First-principles data

DFT-r2SCAN predicts that the tetragonal B₁₆BiAs₈P₇(1 0 5) surface in I4̄ (remark: may be polar) has a surface energy per unit area of 1.68 J m-2.